Simulation summary

compound	space group	system	theory	remark	classical electron trapping barrier from configuration-coordinate potential energy curves, defect charge 0 before capture [eV]
monoclinic HfO₂	P2₁/c	Hf vacancy, net spin 0 μB at charge 0 and 1 μB at charge -1	HISS	a lower electronic state was found; the carrier changes its orbital on the way; one vibration describes it poorly; from an extrapolated curve; such barriers missed their lab check, and real ones can be far lower	0.07